DFT results

Si-doped Σ7 (321)[-111] symmetric tilt grain boundary in fcc Rh (best interstitial site found, one segregated atom per 0.81 nm² of boundary plane) was studied in r2SCAN (remark: this method missed its lab check), where its segregation energy from a substitutional site in bulk Rh (negative if bound) equals -0.56 eV.